Simulation summary

We ran HSE06 hybrid DFT on a thin (0001)-oriented layer of Fe7Ni2 (≈7-Å-thick layer, film plane {111} in the underlying cubic frame, outermost Fe exchanged for Mn) and found that its electronic DOS in a window of about ±0.2 eV centered on the Fermi energy is 0.274 states/eV per atom, its spin polarization near the Fermi level is -15.59 % and its largest local magnetic moment (spin contribution) is 4.363 Bohr magnetons.

When a Cr_Mo center (site 1 of 3) in Ta2Mo3C2N3 (P3m1) (1 in every 12 substituted) is calculated with r2SCAN meta-GGA, the electronic DOS in a window of about ±0.4 eV centered on the Fermi energy is 0.231 states/eV per atom.

We ran HSE06 hybrid DFT on a neutral V_Cu center in Ca3Ni6Cu2Al (C2/m) (36-atom simulation cell) and found that its electronic DOS in a window of about ±0.4 eV centered on the Fermi energy is 0.355 states/eV per atom.

When Be4FeSi (F-43m) is calculated with DFT (PBEsol) (remark: doubtful), the relative permittivity εr (electronic contribution, averaged over directions) is 25.46 and the direction-averaged n(0) is 5.046.